Relaxed structures from a DFT study of interstitial Na at the threading screw (c-type) dislocation in GaN (P63mc)

They can include metastable forms and reference structures, such as a clean host or a free molecule. Learned potentials proposed many of the starting structures, and made any amorphous part.

The defect in the dipole's cell (Ga336N336Na, net moment 1 μB), relaxed in r2SCAN:
673
Lattice="17.5781 -19.2567 2.5678 20.6375 19.2567 -2.5087 0 0 10.3674" pbc="T T T"
N 15.378 13.283 -1.421
N 16.959 10.527 -1.347
N 23.304 10.569 -1.285
N 24.89 13.341 -1.285
N 20.137 10.542 -1.241
N 18.564 13.282 -1.214
N 21.725 13.32 -1.168
N 20.138 16.067 -0.982
N 23.3 16.095 -1.005
Ga 13.738 8.696 -0.922
Ga 26.487 8.767 -0.834
Ga 15.337 11.442 -0.816
Ga 15.329 5.95 -0.652
Ga 16.927 8.699 -0.682
Ga 24.908 11.495 -0.712
Ga 24.887 6.006 -0.609
Ga 20.12 8.714 -0.583
Ga 23.307 8.738 -0.634
Ga 18.533 11.441 -0.626
Ga 21.721 11.471 -0.591
Ga 16.951 14.16 -0.606
Ga 18.521 5.964 -0.491
Ga 21.707 5.983 -0.474
Ga 20.13 14.202 -0.48
Ga 23.317 14.228 -0.513
N 4.269 3.249 -0.271
Ga 16.933 3.214 -0.311
Ga 23.282 3.251 -0.282
Ga 18.537 16.932 -0.295
Ga 21.713 16.962 -0.251
Ga 20.115 3.228 -0.246
Ga 12.191 0.463 0.024
Ga 15.373 0.468 0.002
Ga 18.552 0.471 0.024
Ga 21.719 0.484 0.046
Ga 24.862 0.514 0.04
N 7.503 3.236 0.049
N 33.012 3.301 0.044
N 9.263 0.393 0.233
Ga 2.659 2.292 0.206
Ga 16.997 -2.282 0.334
Ga 31.382 2.22 0.342
Ga 34.587 2.25 0.317
Ga 5.839 2.29 0.341
Ga 23.367 -2.262 0.403
Ga 13.818 -2.281 0.489
N 9.05 5.954 0.496
N 31.224 5.971 0.537
Ga 26.545 -2.235 0.625
N 10.612 8.705 0.689
Ga 24.968 -5.017 0.786
N 8.944 -3.141 0.78
N 10.737 3.218 0.806
N 29.645 3.184 0.83
Ga 32.907 5.091 0.829
N 29.651 8.737 0.785
N 7.426 -5.915 0.933
Ga 12.239 -5.018 0.917
Ga 10.63 -2.24 0.943
Ga 9.051 2.387 0.869
Ga 7.394 5.035 0.864
N 12.213 5.947 0.971
N 28.061 5.972 1.049
N 13.782 8.696 1.034
Ga 26.555 -7.789 1.074
N 31.38 -3.193 1.091
Ga 8.979 7.781 1.144
N 26.47 8.743 1.119
N 15.382 11.433 1.137
Ga 10.645 -7.759 1.161
Ga 28.13 -5.024 1.176
N 24.888 11.505 1.242
N 5.815 -3.16 1.313
N 15.358 5.921 1.304
N 24.888 5.96 1.346
N 16.951 8.684 1.272
N 23.299 8.725 1.32
N 18.549 11.45 1.326
N 16.984 14.19 1.347
Ga 29.729 -7.796 1.433
Ga 9.059 -4.977 1.374
N 13.789 3.138 1.443
Ga 10.576 5.026 1.389
Ga 29.705 4.992 1.44
N 20.126 8.703 1.37
N 21.717 11.48 1.361
N 23.304 14.257 1.44
Ga 7.468 -7.756 1.524
N 34.572 -3.246 1.454
Ga 29.688 -2.294 1.487
N 26.509 3.175 1.458
N 18.535 5.934 1.463
N 21.712 5.95 1.48
Ga 12.153 7.788 1.533
N 20.137 14.23 1.473
Ga 31.321 -5.056 1.649
N 16.956 3.167 1.645
Ga 28.101 7.822 1.611
Ga 13.746 10.535 1.635
N 33.071 -0.559 1.688
N 7.165 -0.371 1.656
N 28.225 0.395 1.73
N 20.134 3.182 1.708
N 23.314 3.19 1.67
Ga 26.51 10.581 1.747
N 18.555 16.979 1.66
N 21.716 17.002 1.703
Ga 5.872 -5.023 1.791
N 1.051 -0.415 1.82
N 4.177 -0.39 1.79
Ga 15.333 7.782 1.84
Ga 15.362 13.251 1.812
Ga 7.398 -2.25 1.888
N 36.123 -0.441 1.854
Ga 13.739 5.028 1.872
Ga 26.512 5.059 1.916
Ga 24.913 7.819 1.898
Ga 16.94 10.524 1.884
Ga 23.322 10.566 1.946
Ga 24.922 13.327 1.943
N 29.479 -0.354 2.011
N 12.243 0.29 1.98
N 15.403 0.396 1.958
N 18.575 0.42 1.979
N 21.76 0.43 2.003
N 24.962 0.421 2.001
Ga 28.198 2.331 1.984
Ga 18.529 7.791 2.008
Ga 21.722 7.807 2.029
Ga 20.133 10.543 1.992
Ga 18.547 13.271 2.021
Ga 32.957 -2.407 2.085
Ga 12.22 2.219 2.057
Ga 16.933 5.043 2.11
Ga 23.317 5.065 2.138
Ga 21.73 13.303 2.063
N 15.481 -16.007 2.229
N 18.653 -16.009 2.213
Ga 4.253 -2.276 2.178
Ga 31.418 0.229 2.175
N 34.674 2.281 2.249
N 2.657 2.352 2.162
Ga 20.125 5.054 2.191
Ga 20.132 16.038 2.249
Ga 23.322 16.061 2.224
N 17.007 -2.335 2.288
N 20.197 -2.322 2.277
Ga 8.806 0.345 2.304
N 31.736 2.11 2.291
Ga 15.366 2.289 2.328
Ga 24.93 2.32 2.345
N 5.821 2.382 2.289
N 13.829 -2.36 2.44
N 23.399 -2.316 2.361
Ga 18.545 2.301 2.417
Ga 21.731 2.312 2.434
N 17.019 -13.275 2.477
N 20.223 -13.274 2.492
N 18.607 -5.065 2.491
N 21.803 -5.058 2.54
N 13.823 -13.246 2.619
N 18.612 -10.539 2.595
N 17.01 -7.803 2.63
N 20.209 -7.8 2.615
N 15.411 -5.078 2.591
N 26.633 -2.33 2.603
Ga 34.526 0.391 2.605
Ga 37.685 0.446 2.616
Ga 2.617 0.463 2.565
Ga 5.723 0.477 2.574
N 23.429 -13.283 2.679
N 15.412 -10.532 2.676
N 21.816 -10.539 2.675
N 24.999 -5.046 2.741
Ga 16.993 -0.452 2.713
Ga 20.169 -0.442 2.724
Ga 17.069 -16.969 2.751
N 13.806 -7.812 2.802
N 23.408 -7.795 2.753
Ga 13.836 -0.458 2.76
Ga 23.357 -0.427 2.764
Ga 26.564 -0.417 2.787
N 8.968 2.271 2.825
N 7.423 5.064 2.818
N 32.865 5.118 2.774
N 12.192 -10.532 2.927
N 25.012 -10.548 2.909
N 12.226 -5.088 2.869
N 10.675 -2.421 2.903
Ga 33.158 3.237 2.937
Ga 18.622 -14.214 3.033
N 26.591 -7.803 3.03
Ga 18.606 -3.197 2.989
Ga 21.791 -3.186 3.028
Ga 4.224 3.218 2.959
Ga 15.437 -14.219 3.082
Ga 21.8 -14.215 3.131
N 10.603 -7.766 3.118
N 28.18 -5.079 3.134
Ga 15.435 -3.208 3.075
Ga 10.712 -0.534 3.11
N 9.026 7.771 3.101
Ga 17.021 -11.461 3.222
Ga 20.204 -11.458 3.227
Ga 17.023 -5.954 3.208
Ga 20.202 -5.947 3.186
Ga 24.988 -3.163 3.198
Ga 15.431 -8.706 3.342
Ga 18.612 -8.705 3.253
Ga 21.793 -8.702 3.319
Ga 23.382 -5.938 3.313
N 9.006 -4.988 3.334
Ga 7.384 3.184 3.263
N 10.621 4.973 3.35
Ga 23.382 -11.464 3.394
Ga 13.839 -11.442 3.378
N 29.775 -7.804 3.389
Ga 13.847 -5.971 3.392
Ga 12.297 -3.238 3.371
N 29.886 -2.539 3.422
N 29.562 5.017 3.424
Ga 24.966 -8.711 3.534
N 7.427 -7.749 3.481
N 12.195 7.755 3.49
Ga 12.233 -8.699 3.584
Ga 26.54 -5.959 3.603
N 31.406 -5.103 3.599
N 28.04 7.831 3.563
N 13.781 10.532 3.591
Ga 10.644 -11.465 3.723
Ga 10.65 -5.929 3.739
N 5.841 -4.976 3.749
Ga 28.158 -3.253 3.706
Ga 8.976 5.93 3.721
N 26.472 10.586 3.7
N 7.428 -2.168 3.847
N 13.784 4.986 3.829
Ga 31.248 5.915 3.75
N 15.364 7.765 3.795
N 16.955 10.538 3.837
N 15.369 13.309 3.765
Ga 9.057 -8.686 3.932
Ga 28.14 -8.714 3.861
N 27.864 2.24 3.942
N 26.426 5.047 3.872
N 24.876 7.814 3.852
Ga 10.566 8.704 3.917
N 20.13 10.554 3.944
N 23.301 10.57 3.899
N 24.888 13.34 3.898
Ga 29.737 -5.972 4.012
Ga 9.076 -3.161 3.986
N 33.005 -2.349 4.036
Ga 29.677 -0.728 3.993
N 12.234 2.175 4.001
Ga 10.56 3.14 3.999
N 18.538 7.782 3.96
N 21.709 7.799 3.981
Ga 29.69 8.728 4.01
N 18.542 13.314 3.974
N 21.716 13.329 4.016
N 4.256 -2.229 4.133
N 16.95 5.013 4.063
N 20.117 5.03 4.143
N 23.277 5.044 4.09
Ga 7.473 -5.923 4.161
N 31.384 0.108 4.179
Ga 31.315 1.986 4.159
Ga 12.144 5.935 4.198
N 20.113 16.089 4.205
N 23.291 16.099 4.179
Ga 31.369 -3.311 4.348
N 15.367 2.246 4.28
N 24.808 2.274 4.291
Ga 28.044 6.028 4.254
Ga 13.738 8.703 4.262
Ga 26.49 8.759 4.345
N 18.534 2.265 4.37
N 21.69 2.274 4.384
Ga 29.337 3.343 4.412
Ga 15.334 11.46 4.367
Ga 5.894 -3.171 4.539
N 2.65 0.505 4.518
N 5.851 0.539 4.506
Ga 15.328 5.953 4.531
Ga 16.925 8.707 4.501
Ga 23.306 8.739 4.549
Ga 24.908 11.493 4.47
N 34.494 0.448 4.563
N 37.68 0.49 4.573
Ga 24.883 6.002 4.577
Ga 20.117 8.721 4.6
Ga 18.524 11.462 4.556
Ga 21.717 11.477 4.592
Ga 16.926 14.215 4.575
N 17.093 -16.923 4.708
Ga 34.542 -3.267 4.696
N 13.767 -0.509 4.715
N 16.964 -0.491 4.667
N 20.142 -0.482 4.678
N 23.298 -0.479 4.716
Ga 13.729 3.201 4.666
Ga 26.402 3.255 4.693
Ga 18.519 5.968 4.692
Ga 21.704 5.985 4.709
Ga 20.119 14.218 4.704
Ga 23.313 14.231 4.67
N 26.393 -0.479 4.751
N 18.589 -3.224 4.943
Ga 7.505 -0.402 4.897
N 4.258 3.246 4.916
Ga 16.932 3.215 4.872
Ga 20.111 3.228 4.936
Ga 23.272 3.246 4.897
N 32.857 3.165 4.911
Ga 18.509 16.968 4.894
Ga 21.701 16.97 4.933
N 15.424 -14.178 5.044
N 18.619 -14.167 4.989
N 15.383 -3.232 5.031
N 21.792 -3.221 4.984
Ga 32.912 -0.571 4.981
Ga 1.061 -0.461 5.05
Ga 4.26 -0.447 5.025
Ga 28.018 0.496 4.996
N 21.809 -14.161 5.085
N 20.204 -5.96 5.14
Ga 36.094 -0.486 5.085
N 10.46 -0.405 5.088
N 17.008 -11.431 5.176
N 20.21 -11.429 5.181
N 18.606 -8.696 5.206
N 16.999 -5.962 5.162
N 25.003 -3.215 5.159
Ga 12.19 0.463 5.208
Ga 15.372 0.468 5.186
Ga 18.551 0.471 5.207
Ga 21.719 0.484 5.229
Ga 24.863 0.512 5.225
N 7.497 3.234 5.234
N 13.808 -11.424 5.335
N 23.409 -11.443 5.348
N 15.401 -8.695 5.296
N 21.81 -8.698 5.273
N 13.788 -5.963 5.348
N 23.411 -5.959 5.269
N 12.16 -3.205 5.335
Ga 18.653 -16.045 5.45
N 9.259 0.39 5.417
Ga 2.645 2.29 5.392
Ga 15.542 -16.06 5.495
N 12.189 -8.706 5.541
N 25.009 -8.713 5.49
Ga 16.997 -2.283 5.518
Ga 20.182 -2.277 5.504
Ga 5.832 2.288 5.525
Ga 34.448 2.25 5.46
N 26.61 -5.952 5.562
Ga 23.368 -2.263 5.585
Ga 17.028 -13.291 5.703
Ga 20.204 -13.287 5.722
N 10.59 -11.484 5.684
N 10.585 -5.933 5.699
Ga 18.604 -5.031 5.721
N 28.236 -3.155 5.668
Ga 13.817 -2.282 5.673
N 31.183 5.943 5.722
N 9.048 5.954 5.68
Ga 13.856 -13.28 5.849
Ga 18.61 -10.537 5.826
N 28.19 -8.723 5.818
Ga 20.201 -7.782 5.845
Ga 15.418 -5.037 5.821
Ga 21.789 -5.026 5.769
Ga 26.545 -2.233 5.812
Ga 23.38 -13.296 5.907
Ga 15.429 -10.534 5.907
Ga 21.793 -10.536 5.905
N 9.012 -8.695 5.888
Ga 17.016 -7.784 5.861
N 10.611 8.706 5.872
Ga 13.825 -7.791 6.032
Ga 23.385 -7.781 5.982
N 29.783 -5.947 5.97
Ga 24.97 -5.014 5.97
N 8.943 -3.143 5.965
N 10.733 3.216 5.989
Ga 7.391 5.034 6.047
Ga 32.899 5.061 5.961
N 29.641 8.744 5.968
Ga 12.227 -10.551 6.149
Ga 24.975 -10.549 6.138
N 7.425 -5.919 6.117
Ga 12.237 -5.02 6.101
Ga 10.629 -2.241 6.127
Ga 9.047 2.385 6.052
N 12.211 5.947 6.154
N 27.943 6.09 6.205
N 13.78 8.697 6.217
Ga 10.643 -7.766 6.343
Ga 26.561 -7.779 6.258
N 31.357 -3.141 6.285
N 29.176 3.433 6.257
Ga 8.979 7.781 6.327
N 26.433 8.786 6.297
N 15.38 11.438 6.319
Ga 28.144 -4.993 6.359
N 24.876 11.52 6.424
N 5.811 -3.16 6.497
Na 31.274 3.056 6.478
N 15.355 5.922 6.487
N 24.848 5.981 6.53
N 16.948 8.687 6.454
N 23.284 8.736 6.502
N 18.545 11.454 6.507
N 21.711 11.486 6.544
N 16.982 14.197 6.524
Ga 29.731 -7.783 6.616
Ga 9.058 -4.98 6.557
N 34.514 -3.16 6.649
N 13.786 3.138 6.627
N 26.341 3.198 6.643
Ga 10.574 5.025 6.571
N 18.527 5.936 6.646
N 20.119 8.707 6.552
N 23.301 14.262 6.623
Ga 7.468 -7.761 6.707
Ga 29.726 -2.159 6.702
Ga 29.55 5.205 6.706
N 21.695 5.956 6.662
Ga 12.152 7.788 6.716
N 20.136 14.235 6.656
Ga 31.316 -5.019 6.834
N 7.159 -0.372 6.84
N 16.948 3.168 6.828
Ga 28.057 7.895 6.806
Ga 13.745 10.536 6.817
N 18.562 16.99 6.845
N 20.114 3.184 6.891
N 23.26 3.195 6.852
Ga 26.496 10.607 6.933
N 21.721 17.005 6.885
Ga 5.87 -5.024 6.975
N 1.023 -0.404 7.004
N 4.164 -0.387 6.974
N 36.056 -0.396 7.042
N 32.798 -0.302 6.973
N 28.204 0.402 6.956
Ga 15.331 7.783 7.023
Ga 15.362 13.254 6.993
Ga 7.395 -2.251 7.072
N 15.4 0.395 7.141
Ga 13.737 5.028 7.055
Ga 26.462 5.081 7.096
Ga 24.896 7.835 7.083
Ga 16.938 10.526 7.067
Ga 23.316 10.573 7.129
Ga 24.918 13.336 7.128
N 12.241 0.289 7.163
N 18.57 0.42 7.163
N 21.751 0.428 7.187
N 24.946 0.422 7.189
Ga 12.218 2.219 7.24
Ga 27.967 2.329 7.218
Ga 18.525 7.793 7.191
Ga 21.714 7.812 7.212
Ga 20.129 10.545 7.174
Ga 18.547 13.272 7.201
Ga 21.729 13.306 7.246
Ga 32.887 -2.262 7.257
N 29.537 -0.205 7.251
N 2.626 2.355 7.346
Ga 16.928 5.043 7.293
Ga 23.293 5.07 7.321
N 15.422 -16.033 7.449
N 18.627 -16.018 7.405
Ga 4.247 -2.275 7.361
N 34.397 2.397 7.445
Ga 20.115 5.055 7.374
Ga 20.137 16.039 7.431
Ga 23.324 16.064 7.407
N 17.005 -2.336 7.472
N 20.195 -2.325 7.46
N 23.396 -2.322 7.544
Ga 8.801 0.343 7.488
Ga 15.362 2.288 7.511
Ga 24.848 2.32 7.548
N 5.808 2.382 7.472
N 13.829 -2.361 7.624
Ga 18.533 2.301 7.602
Ga 21.701 2.311 7.62
N 17.008 -13.282 7.658
N 20.217 -13.278 7.676
N 18.605 -5.068 7.674
N 21.802 -5.061 7.724
Ga 2.602 0.466 7.749
N 13.806 -13.274 7.806
N 18.607 -10.543 7.779
N 17.006 -7.808 7.814
N 20.207 -7.803 7.799
N 15.41 -5.08 7.774
N 26.625 -2.342 7.791
Ga 5.716 0.477 7.757
Ga 34.458 0.48 7.767
Ga 37.653 0.457 7.806
Ga 17.035 -16.981 7.948
N 23.426 -13.284 7.863
N 15.403 -10.544 7.86
N 21.813 -10.541 7.859
N 23.406 -7.798 7.936
N 24.998 -5.05 7.926
Ga 13.835 -0.459 7.943
Ga 16.99 -0.453 7.896
Ga 20.163 -0.446 7.908
Ga 23.346 -0.435 7.947
Ga 31.288 0.664 7.893
N 32.831 5.113 7.943
N 13.804 -7.816 7.985
Ga 26.548 -0.434 7.976
N 8.961 2.269 8.007
N 7.419 5.062 8
N 12.186 -10.54 8.106
N 25.011 -10.548 8.093
N 12.227 -5.089 8.053
N 10.675 -2.421 8.086
Ga 4.207 3.217 8.141
Ga 18.614 -14.217 8.217
N 26.592 -7.8 8.213
Ga 18.604 -3.2 8.173
Ga 21.788 -3.19 8.212
Ga 15.432 -14.231 8.272
Ga 21.796 -14.216 8.315
N 10.604 -7.765 8.3
N 28.188 -5.072 8.314
Ga 15.434 -3.21 8.258
Ga 10.71 -0.534 8.292
N 9.024 7.767 8.285
Ga 17.017 -11.467 8.407
Ga 20.201 -11.461 8.411
Ga 18.61 -8.708 8.437
Ga 17.021 -5.957 8.392
Ga 20.2 -5.949 8.37
Ga 24.982 -3.17 8.385
Ga 7.377 3.182 8.445
Ga 15.428 -8.712 8.526
Ga 21.792 -8.704 8.503
Ga 23.38 -5.941 8.497
N 9.007 -4.987 8.517
N 31.16 2.494 8.525
Ga 32.938 3.287 8.509
N 10.62 4.971 8.533
Ga 23.381 -11.465 8.577
Ga 13.829 -11.449 8.566
N 29.776 -7.8 8.572
Ga 13.847 -5.973 8.575
Ga 12.297 -3.238 8.555
N 29.899 -2.48 8.636
N 29.567 5.155 8.635
Ga 24.966 -8.711 8.716
N 7.424 -7.744 8.664
N 12.194 7.751 8.674
Ga 12.231 -8.702 8.766
Ga 26.545 -5.955 8.783
N 31.406 -5.089 8.782
N 28.033 7.854 8.76
N 13.78 10.523 8.773
Ga 10.639 -11.463 8.899
Ga 10.651 -5.927 8.923
N 5.841 -4.973 8.932
Ga 28.169 -3.243 8.872
Ga 8.974 5.927 8.904
Ga 31.268 5.984 8.948
N 26.47 10.594 8.887
Ga 28.141 -8.712 9.044
N 7.43 -2.168 9.03
N 13.784 4.984 9.012
N 15.365 7.761 8.978
N 24.875 7.82 9.037
Ga 9.057 -8.678 9.115
N 27.899 2.294 9.141
N 26.435 5.071 9.054
N 18.54 7.777 9.144
Ga 10.564 8.699 9.101
Ga 29.74 -5.968 9.196
Ga 9.078 -3.16 9.168
N 33.022 -2.325 9.185
N 12.233 2.175 9.185
Ga 10.559 3.139 9.182
N 16.951 5.011 9.247
N 21.711 7.796 9.165
Ga 29.689 8.743 9.196
Ga 7.474 -5.919 9.344
N 4.259 -2.228 9.316
Ga 29.71 -0.707 9.313
Ga 29.518 3.324 9.251
N 20.12 5.028 9.327
N 23.281 5.046 9.274
Ga 12.143 5.932 9.382
Ga 31.39 -3.301 9.525
N 15.368 2.246 9.465
N 24.832 2.291 9.497
Ga 28.048 6.047 9.47
N 18.537 2.265 9.555
N 21.697 2.277 9.572
Ga 5.897 -3.17 9.723
N 2.661 0.507 9.7
N 5.857 0.54 9.689
N 34.551 0.5 9.713
N 37.704 0.497 9.757
N 17.011 -16.911 9.899
Ga 34.553 -3.269 9.868
N 13.768 -0.509 9.899
N 16.965 -0.491 9.851
N 20.143 -0.482 9.862
N 23.297 -0.477 9.899
N 26.387 -0.478 9.93
N 31.355 0.232 9.861
Ga 13.73 3.2 9.85
Ga 26.44 3.279 9.877
N 18.59 -3.224 10.127
Ga 33.012 -0.6 10.124
Ga 7.51 -0.4 10.08
Ga 27.993 0.538 10.144
N 15.404 -14.16 10.224
N 18.606 -14.167 10.171
N 15.384 -3.231 10.214
N 21.792 -3.221 10.168
Ga 1.076 -0.461 10.234
Ga 4.268 -0.447 10.209
N 21.801 -14.162 10.267
N 16.999 -5.962 10.346
N 20.204 -5.96 10.324
N 25 -3.217 10.345
Ga 36.118 -0.478 10.265
N 10.462 -0.404 10.271
N 17.005 -11.433 10.36
N 20.206 -11.432 10.364
N 18.605 -8.697 10.389
N 13.8 -11.418 10.517
N 23.406 -11.446 10.531
N 15.401 -8.694 10.479
N 21.809 -8.7 10.456
N 13.79 -5.959 10.531
N 23.408 -5.961 10.453
N 12.161 -3.204 10.518
Ga 15.421 -16.047 10.647
Ga 18.611 -16.043 10.629
N 12.192 -8.692 10.723
N 25.005 -8.719 10.672
N 26.601 -5.967 10.742
Ga 20.183 -2.277 10.689
N 28.213 -3.203 10.83
Ga 17.016 -13.294 10.891
Ga 20.196 -13.29 10.905
N 10.596 -11.44 10.857
N 10.585 -5.928 10.882
Ga 18.604 -5.031 10.905
Ga 13.837 -13.277 11.031
Ga 18.607 -10.538 11.01
N 28.187 -8.73 11.001
Ga 17.016 -7.784 11.045
Ga 20.2 -7.783 11.029
Ga 15.42 -5.035 11.005
Ga 21.789 -5.026 10.953
Ga 23.376 -13.299 11.09
Ga 15.427 -10.534 11.091
Ga 21.791 -10.538 11.088
N 9.011 -8.684 11.071
Ga 13.829 -7.784 11.216
Ga 23.383 -7.783 11.166
N 29.779 -5.963 11.154
Ga 24.972 -10.553 11.321
Ga 12.233 -10.53 11.336
